Task: estimate the r2SCAN+rVV10 result for InYGeS4 (P2_1, #4).
Answer: effective electron mass m*e (∥ [10−1]) 0.53 m_e, electron effective mass along b 0.78 m_e and electron mass 15° off the [101] direction 3.5 m_e

Task: estimate the r²SCAN result for intermetallic AgAu5Zn (P4/mmm, #123).
Answer: real part of the dielectric function at 633 nm -18 and ε″(633 nm) 4.5

Task: estimate the r²SCAN result for intermetallic Hf2Ru3Al (P4/mmm, #123).
Answer: principal EFG component Vzz at the Hf site 1.28 ×10²¹ V/m², EFG asymmetry parameter η at the Hf site 0.00, magnitude of e²qQ/h at the Hf site 104 MHz, maximum hafnium nuclear quadrupole resonance (NQR) frequency 22.4 MHz, principal EFG component Vzz at the Al site -0.98 ×10²¹ V/m² and EFG asymmetry parameter η at the Al site 0.00

Q: What does r²SCAN give for intermetallic ScPt3Zn2 (P-3m1, #164)?
A: The Sc 3d electron count per atom (filled states) is 1.9, the barycentre of the filled part of the Sc 3d band referenced to the Fermi energy is -3.35 eV, the Pt 5d electron count per atom (filled states) is 9.2, the barycentre of the filled part of the Pt 5d band referenced to the Fermi energy is -3.54 eV, the Zn 3d electron count per atom (filled states) is 10 and the barycentre of the filled part of the Zn 3d band referenced to the Fermi energy is -7.46 eV.